At the r2SCAN+rVV10 level, initially unpassivated copper (100) surface with fluorine adsorbed to an areal density of 15.8 atoms/nm² (1.01 nm² supercell) (remark: a rebuilt layer, which a real surface needn't reach; from a provisional projection) shows a ⟨ICOHP⟩ of F–Cu bonds for an added F atom bound to 3 Cu with at least one of them over 0.6 Å higher than itself of -1.25 eV and an average F-Cu bond order (ICOBI) for added F bonded to 3 Cu (at least one of them more than 0.6 Å above the F) of 0.14.